Rh (fcc) sigma-3 (112)[1-10] symmetric tilt grain boundary containing Cu (one solute atom per 0.71 nm²) was studied in r2SCAN (remark: not checked against measurements), where its surface segregation energy from a substitutional site in bulk Rh, solute left at its as-cleaved site (negative if bound) equals -0.36 eV.